Calculated properties

r2SCAN+rVV10 predicts that monolayer GeSe in the SnS structure (subjected to -1% biaxial strain, after structural optimization of a polar input geometry) (remark: not checked against measurements) has a shortest Ge–Se interatomic distance for Ge with 5 neighbours of 2.53 Å and a distance from 5-coordinate Ge to its farthest Se neighbor of 3.39 Å.